DFT results

According to r2SCAN+rVV10, hafnium on the bismuth site in pyroxene-type BiGaO3 (1 in 8) has a total magnetization of the cell of 1 μB and a maximum local spin moment of 0.116 μB.

At the DFT (r2SCAN) level, F substituting for O (site 3 of 4) in SrB4O7 (Pmn21) (1 in 28) (remark: doubtful: the cell isn't fully relaxed) shows a total magnetization of the cell of 1 μB and a maximum local spin moment of 0.229 μB.

At the hybrid DFT (HSE06) level, Co substituting for V in corundum V2O3 (R-3c) (1 in 16) shows a total magnetization of the cell of 32 μB and a maximum local spin moment of 2.633 μB.

At the HSE12 level, a neutral lithium antisite on the rhenium site in Li2ReO3 (lithium rhenium oxide) (R-3c, #167) (48-atom cell) (remark: doubtful: the run may have ended in a false, metastable or unconverged electronic or spin state) shows a total magnetization of the cell of 10 μB.

At the r2SCAN+rVV10 level, phosphorus on the selenium site in tetradymite-type Bi2Se2Te (1 in 14) (remark: doubtful) shows a total magnetization of the cell of 0.500 μB and a maximum local spin moment of 0.135 μB.

According to DFT-PBEsol, a neutral Ti vacancy (site 2 of 2) in Ti3GeO8 (Cmmm) (24-atom cell) (remark: doubtful: the moment doesn't fit the electron count, so bands are partly filled on this k-mesh) has a total magnetization of the cell of 3.531 μB and a maximum local spin moment of 0.683 μB.

At the TASK level, silicon on the phosphorus site (next to 2 Al and 2 B) in GaAl3B2P6 (C2, #5) (1 in 18) shows a total magnetization of the cell of 0.986 μB and a maximum local spin moment of 0.184 μB.

According to revTPSS, a neutral cesium vacancy in CsK2Br3 (cesium potassium bromide) (P-3m1, #164) (24-atom cell) has a total magnetization of the cell of 1 μB and a maximum local spin moment of 0.081 μB.

According to rVV10, platinum on the copper site in chalcopyrite CuAlS2 (I-42d, #122) (1 in 8) has a total magnetization of the cell of 0.997 μB and a maximum local spin moment of 0.432 μB.

At the r2SCAN+rVV10 level, a neutral selenium vacancy in Mo2S2SeTe (P-6m2, #187) (36-atom cell) shows a total magnetization of the cell of 0.035 μB and a maximum local spin moment of 0.010 μB.

According to mBJ, bismuth on the magnesium site in MgSiO3 perovskite (1 in 8) has a total magnetization of the cell of 1 μB and a maximum local spin moment of 0.535 μB.

According to r2SCAN+rVV10, platinum on the scandium site in delafossite ScCuO2 (R-3m, #166) (1 in 7) has a total magnetization of the cell of 1 μB and a maximum local spin moment of 0.620 μB.

At the rVV10 level, a neutral iron vacancy in FeCl4 (iron chloride) (Cmmm, #65) (40-atom cell) shows a total magnetization of the cell of 4 μB and a maximum local spin moment of 2.914 μB.

According to DFT (LDA), a neutral calcium vacancy in CaNb2O6 (calcium niobium oxide) (C2/m, #12) (36-atom cell) has a total magnetization of the cell of 2 μB and a maximum local spin moment of 0.216 μB.

According to PBEsol+SOC, zinc on the gallium site (site 1 of 2) in SrGa4O7 (strontium gallium oxide) (C2/c, #15) (1 in 8) has a total magnetization of the cell of 1 μB, a maximum local spin moment of 0.343 μB and a maximum absolute site-resolved orbital moment m_orb of 0.008 μB.

At the mBEEF level, iron on the manganese site in Y2MnSe4 (yttrium manganese selenide) (I4_1/amd, #141) (1 in 4) shows a total magnetization of the cell of 19 μB and a maximum local spin moment of 4.475 μB.